Computed values

Task: estimate the r2SCAN+SOC result for N_S (site 1 of 2) in monoclinic La4PtS2Se (P2/m) (1 out of 8) (remark: doubtful: it includes the strain energy of another functional's geometry).
Answer: substitutional energy 2.4 eV

Task: estimate the M11 result for Bi substituting for P in Ag3PSe4 (Pmn21) (1 in 4) (remark: doubtful).
Answer: computed max. energy gap near E_F 4.385 eV

Task: estimate the DFT (LDA) result for V_Mg^{0} (site 2 of 3) in monoclinic Cd2HgMg3S6 (Cm) (36-atom host supercell).
Answer: total spin moment per cell 0.000 μ_B and maximum site-projected spin moment 0.000 μ_B

Q: What does SevenNet-l3i5 (machine-learned potential) give for orthorhombic Ba2CaGe6Ni3Sn3 (Fmm2)?
A: The volume is 22 Å3/atom.